Simulation summary

HSE06 run on GaSiO3 (P-31m) finished: electron band mass = 0.40 m₀
r2SCAN run on ordered LaPtSb₀.₅P₀.₅ (P3m1), neutral Sb-site vacancy, supercell of 24 atoms finished: DOS within ~0.4 eV of E_F = 0.439 states/eV per atom
r2SCAN run on Hf3FeRh2 (P4/mmm), (101) surface, 11.9 Å film finished: calculated energy gap = 0.00 eV
HSE06 run on Pb2SSe (I41/amd), (101) surface, 10.7 Å film finished: EA = 3.19 eV
PBEsol run on Pt₇Ni (Fm3̄m), neutral B interstitial, supercell of 32 atoms finished: maximum atomic displacement in the host lattice = 0.131 Å
AM05 run on Hf₄Ti₂Al₃C₃ (C2/c), neutral Al on the Ti site, 24-atom supercell, referenced to the pure elements (remark: doubtful: it includes the strain energy of another functional's geometry) finished: energy of formation = 2.12 eV
LDA run on Pt(110) surface (I4/mmm), thickness t = 16.6 Å (remark: doubtful: it includes the strain energy of another functional's geometry) finished: surface energy = 1.92 J/m^2; vs measured: Pt (Fm-3m): mean surface energy = 2.28 J/m² (polycrystal)
rVV10 run on ordered W₀.₅Mo₁.₅N (P4̄m2) finished: DOS within ~0.4 eV of E_F = 0.611 states/eV per atom